Simulation summary

PBEsol predicts that HfZrGeSe6 (P3m1) has a calculated band gap E<sub>g</sub> of 0.0 eV.